Zn diffusing along the (10-13)[1-210] STGB of hcp Ru | GGA-PBEsol (remark: the same calculation in r2SCAN missed its lab check) | vacancy-mediated migration barrier of substitutional Zn on Ru sites along [1-210], as an Zn–vacancy pair: 1.33 eV | vacancy-mediated migration barrier of substitutional Zn on Ru sites along [30-3-2], as an Zn–vacancy pair: 3.21 eV